The W–O complex (W_In–Oᵢ) in InGaZnO₄ (IGZO) (space group #10) (with its cations ordered, on the In site with 6 O neighbours at a mean 2.19 Å, net spin 0 μB at charge +1 and 1 μB at charge 0, in a metastable form at charge +1) was studied in DD-r2SCAN (remark: such values missed their lab check), where its vertical photoionization energy for electron emission from charge state 0 equals 1.95 eV and its vertical emission energy for radiative hole capture at charge state 0 equals 2.13 eV.
Within PBEsol on r2SCAN geometries, Sb-for-Zr substitution in amorphous Ni₅₀Zr₅₀ (mean over sites) (remark: not checked against measurements; a learned potential made the glass; only 2 sites gave a value; sites were chosen for an easy hop of the host's atom) is found to have a defect-pair binding energy with a neighbouring V_Zr (positive: attractive, negative: repulsive) of 0.06 eV and a migration energy for exchange with a neighbouring Zr vacancy of 0.34 eV.
The S–vacancy complex (S_O–V_Ga) in β-gallium oxide (on the Ga site with 4 O neighbours at a mean 1.84 Å and the O site with 3 Ga neighbours at a mean 1.87 Å, net spin 1 μB at charge +2 and 0 μB at charge +1, in a metastable form at charge +1) was studied in HSE06 + one-dimensional multiphonon theory (remark: it has rearranged away from the named sites; one charge is never the lowest (negative U); the same atoms are lower as another defect; the host also self-traps holes; from an extrapolated curve; the repulsion is overstated; such values missed their lab check badly, and real capture can be far faster), where its σp (direct multiphonon, 300 K, q = +1) equals 2.1e-24 cm², its σp (direct multiphonon, 450 K, q = +1) equals 7e-23 cm² and its direct multiphonon rate coefficient for hole capture at T = 300 K into the defect with initial charge q = +1 equals 1.3e-17 cm³/s.
Within rev-vdW-DF2//r2SCAN+rVV10, the reaction HF(g) → HF(surface, split or whole) on H-terminated diamond(100)-(2×1), one H per dimer atom, after adsorption of 4.0 HF per nm² (1.01 nm² cell) (remark: r2SCAN+rVV10 missed its lab check on metals; a rebuilt layer, which a real surface needn't reach) is found to have an average reaction energy from zero to this coverage of -0.02 eV and a mean energy change of the reaction on going from 3.0 nm⁻² to this coverage of -0.43 eV.
The reaction N-TaCl4* + N2H4 → N-TaCl3(NHNH2)* + HCl (co-reactant's ligand exchange; following N-H* + TaCl5 → N-TaCl4* + HCl; the grafted Ta is bonded to one N of the surface; one surface proton has also moved) on β-Si₃N₄(0001) with respective NH₂ and NH surface densities of 6.0 and 6.0 nm⁻² (1.50 nm² cell) was studied in HSE06-D3(BJ)//r2SCAN+rVV10 (remark: not checked against measurements; other bonds change too), where its reaction energy from separated reactants to separated products equals 1.26 eV, its reaction energy ΔEr before product desorption, referenced to the separated reactants equals 0.29 eV and its volatile by-product desorption energy equals 0.97 eV.
Within ωB97X-D3(BJ), gaseous As(NEt2)2(OH)⁺ (doublet, cation of: bis(diethylamino)(hydroxy)arsine) is found to have a highest Hirshfeld spin population on one diethylamido ligand of 0.93 and a Hirshfeld spin on the coordinated OH group of 0.00.
Within GGA-PBEsol, Mo at the coincidence interface of Cu(111) with Ti-terminated TiN(111) (one solute atom per 0.66 nm², matched at 4:3 surface cells, rotated by 30°, TiN strained by -2.4% and -2.4%) (remark: not checked against measurements; an idealized interface, with no sites tried inside the TiN) is found to have a solute binding energy at the most stable site relative to a substitutional site in bulk Cu, negative if bound of -0.89 eV.
a single adatom of P on a one-layer-thick WS₂ sheet was studied in HSE06+D3(BJ)//r2SCAN+rVV10 (remark: not checked against measurements), where its energy change on adsorbing an isolated atom on the surface (negative if bound) equals -0.686 eV.
Within TASK, an O vacancy near the interface of amorphous Al2O3 on amorphous SiO2 (2.6 Å into the amorphous Al2O3 from interface 1) (remark: one site in one model; a metastable level in HSE06; the same calculation in HSE06 missed its lab check) is found to have a (-1/-2) charge transition level above the VBM of amorphous Al₂O₃ of 4.61 eV.
Within r²SCAN, the Al–Si complex (Al_In–Si_In) in bixbyite indium oxide (space group #206) (charge +1, C1 symmetry, atom: the defect's Si, with 4 O as neighbours) (remark: the structure may be metastable in r2SCAN; the defect has a further local mode, which wasn't calculated) is found to have an Einstein frequency along the stiffest axis (all other atoms fixed) of 608 cm⁻¹, a single-atom vibrational frequency along the axis of intermediate stiffness with all other atoms frozen of 551 cm⁻¹ and a lowest vibrational wavenumber from the single-atom partial Hessian (all other atoms frozen) of 522 cm⁻¹.
the reaction Mo(NH2)(PF3)3* → Mo(PF3)3* + NH2* on Mo/N-terminated β-Mo2N(001) was studied in rev-vdW-DF2, where its dTS(Mo-N), breaking bond equals 3.27 Å, its absolute value of the transition-state imaginary frequency, frozen slab equals 195 cm⁻¹, its net Bader charge of the adsorbate at the transition state equals -1.16 e and its ZPVE correction to the forward barrier height equals -0.04 eV.
Within harmonic transition-state theory on RPBE//rev-vdW-DF2, the reaction Hf(MeCp)(NH)* → Hf(NH)* + (MeCp)* on Hf/N-terminated HfN(100) (remark: close to its periodic image, so may depend on the cell's size) is found to have a log10 of the rate constant of the forward reaction in s⁻¹ at 200 °C of -11.5, a log10 of the rate constant of the forward reaction in s⁻¹ at 300 °C of -7.4, a log10 of the rate constant of the forward reaction in s⁻¹ at 400 °C of -4.6 and a log10 of the reverse rate constant in s⁻¹ at 300 °C, per site at unit coverages of 3.3.
the gas-phase insertion NbH3Cp2 + SiF2 → NbH2(SiHF2)Cp2 was studied in transition-state theory with Eckart tunneling on r2SCAN-D4//ωB97X-D3(BJ) (remark: the same calculation in ωB97M-V missed its lab check on rates; overstated, as the saddle lies below the reactants; may be far slower at low pressure), where its log10 k at 100 °C (high-pressure limit, k in cm³ molecule⁻¹ s⁻¹) equals -11.5, its log10 k at 200 °C (high-pressure limit, k in cm³ molecule⁻¹ s⁻¹) equals -12.2, its log10 k at 300 °C (high-pressure limit, k in cm³ molecule⁻¹ s⁻¹) equals -12.7 and its log10 k at 400 °C (high-pressure limit, k in cm³ molecule⁻¹ s⁻¹) equals -13.0.
Within LC-ωPBE-D3(BJ)/SMD//B3LYP-D4, hydrolysis of the Si–O bond in the SiO₂ cluster model Si(OSiH₃)(OH)₂-OH by H2O in aqueous solution (3 further explicit waters, in pure water, an alternative to the lowest path found, associative path) (remark: this method missed its lab check) is found to have an effective activation Gibbs energy at 25 °C (maximum rise above the lowest preceding minimum, reactants included) of 83.9 kJ mol⁻¹.
CoCl₂/SiH₂I₂ thermal ALD of CoSi₂ (CoCl₂ dosed first) on Co/Si-terminated CoSi₂(110) (doses: 10 Pa for 2 s then 100 Pa for 10 s, with 5 s purges) was studied in a mean-field microkinetic model on r2SCAN+rVV10//rev-vdW-DF2 (worse than guessing on published processes) (remark: this model missed its lab check; growth may be false or begin too cold, as the functionals may put it too far downhill; growth from the precursor alone may be false; some by-products' volatility is assumed; the window has gaps; a dose's limit may be the assumed depth at some temperatures; near this end, the cycles swing, perhaps falsely, and their mean is taken), where its T_max of the ALD window (temperature scan from 50 to 400 °C) equals 325 °C.
Within RPBE on rescaled r2SCAN geometries, an isolated [001] nanowire with a diameter of 0.43 nm, made of Al₃Ti (titanium trialuminide) (space group #139) (D022 structure, 8 atoms per repeat, as Al6Ti2) (remark: this method missed its lab check on elements' work functions; partly reconstructed from the ideal cut) is found to have a work function Φ of 3.62 eV.